Simulation summary

formation of PtH(CH2CHCH2)2(GeH3) from Pt(CH2CHCH2)2 and GeH4 by gas-phase oxidative addition by ωB97M-V//ωB97X-D3(BJ) -> Eckart tunneling factor at the highest transition state (100 °C) 1, Eckart tunneling factor at the highest transition state (200 °C) 1, Eckart tunneling factor at the highest transition state (300 °C) 1, Eckart tunneling factor at the highest transition state (400 °C) 1
gas-phase reaction B(CH3)3 + CH3CH2OH → B(CH3)2(OCH2CH3) + CH4 by ωB97M-V//ωB97X-D3(BJ) -> Eckart tunneling factor at the highest transition state (100 °C) 4.5, Eckart tunneling factor at the highest transition state (200 °C) 2.3, Eckart tunneling factor at the highest transition state (300 °C) 1.7, Eckart tunneling factor at the highest transition state (400 °C) 1.5